formula	space group	method	computed Eg^dir [eV]
BaCaGa2O8SnZn	#7	HSE06	3.94